First-principles data

* BiInSe3 in R3m, #160: r²SCAN+rVV10 modulus of rigidity 15 GPa, E-modulus 39 GPa
* LuMgCrO4 in Imma, #74: r2SCAN modulus of rigidity 73 GPa, E-modulus 189 GPa
* Pd5Au7 in Imm2, #44: r2SCAN modulus of rigidity 42 GPa, E-modulus 117 GPa
* Y2S3 in Pnma, #62: r²SCAN+rVV10 modulus of rigidity 47 GPa, E-modulus 119 GPa
* Sr9Ni7O21 in R-3c, #167: r²SCAN+U modulus of rigidity 61 GPa, E-modulus 157 GPa
* Pt2ZnGa2 in P-3m1, #164: r2SCAN modulus of rigidity 48 GPa, E-modulus 130 GPa
* K3SbTe3 in P213: r²SCAN+rVV10 modulus of rigidity 8 GPa, E-modulus 19 GPa
* ThMgAsN in R-3m: r2SCAN modulus of rigidity 56 GPa, E-modulus 139 GPa
* Zr5Pb3 in P6_3/mcm, #193: r2SCAN modulus of rigidity 44.7 GPa, E-modulus 117 GPa
* Zn2SiO4 in I-42m, #121: r2SCAN modulus of rigidity 37 GPa, E-modulus 99 GPa
* ZnGa2GeAs4 in I-42m: r2SCAN modulus of rigidity 46 GPa, E-modulus 113 GPa
* Sr7LaTa6V2O24 in R3, #146: r2SCAN modulus of rigidity 76 GPa, E-modulus 198 GPa
* CaSc4B4ON2 in P-3m1, #164: PBEsol modulus of rigidity 145 GPa, E-modulus 342 GPa
* Y2O3 in R-3c, #167: r2SCAN modulus of rigidity 67 GPa, E-modulus 174 GPa [observed: Y2O3 (Ia-3): shear modulus 67 GPa; Y2O3 (bixbyite, Ia-3): Young's modulus 175 GPa]
* β-Sn in I4_1/amd, #141: r2SCAN modulus of rigidity 25 GPa, E-modulus 66 GPa [observed: shear modulus 18.4 GPa (β, 293 K), Young's modulus 55 GPa (298 K)]
* LaAsO in Cmcm, #63: PBEsol modulus of rigidity 41 GPa, E-modulus 104 GPa